YAl3PN3 (Cm) | vdW-DF-C09 | effective mass of electrons: 0.34 m_e
HfSnSi2O8 (I-4m2) | GGA-PBEsol | effective mass of electrons: 0.42 m_e
monoclinic Sn2GeN4 (No. 11) | GGA-PBEsol | effective mass of electrons: 0.13 m_e
monoclinic In2TeSe (No. 8), two-dimensional crystal, 1 layer | rev-vdW-DF2 | effective mass of electrons: 0.16 m_e